1. Sc3Fe8Ga (space group R3m): PBEsol bulk modulus 162 GPa
2. BaCa2P2 (space group P-3m1): PET-MAD-S 1.6 (machine-learned potential) bulk modulus 40 GPa
3. Hf2RePt (space group Cmmm): PBEsol bulk modulus 211 GPa
4. YInN2 (space group Pmmm): r²SCAN bulk modulus 174 GPa
5. ordered In0.8Al0.2As (space group I-4): MACE-MPA-0+D3(BJ) (machine-learned potential) bulk modulus 62 GPa
6. CdCoOS (space group P4/nmm): CHGNet 0.3.0 (machine-learned potential) bulk modulus 43 GPa
7. CdHg3Zn2S6 (space group P3m1): PBEsol bulk modulus 64 GPa
8. Ta5Rh (space group Cmmm): PBEsol bulk modulus 226 GPa